First-principles data

Task: estimate the LAK on r²SCAN geometries result for MgZnO2 (Pmc21) with W on 12.5% of the Zn sites (2.6×10²¹ cm⁻³) (ordered alloy, periodic array of neutral dopants, at the undoped r2SCAN lattice, site symmetry m, no spin-orbit coupling) (remark: not checked against measurements; the host is distorted throughout the cell; another form is close in energy, and other methods may prefer it; the valence band edge is ill-defined).
Answer: theoretical mean energy of the second-lowest majority-spin impurity band in the gap (above the valence band edge) 2.57 eV, theoretical bottom of the second-lowest majority-spin impurity band in the gap (above the valence band edge) 2.46 eV, theoretical top of the second-lowest majority-spin impurity band in the gap (above the valence band edge) 2.66 eV, filling of the second-lowest majority-spin impurity band in the gap 100 %, share on W of the second-lowest majority-spin impurity band in the gap 72 % and share on W's neighbors of the second-lowest majority-spin impurity band in the gap 16 %